[rigid-ion Morse (force field)] SrCaZrTiO6 (P-42c), -1% uniaxial strain along [001]: atomic volume = 13 Å³ per atom
[LDA] titanium(III) oxychloride (Pmmn, No. 59), +3% isotropic strain within the (001) plane (remark: doubtful): E_strained − E_unstrained = 17.03 meV/atom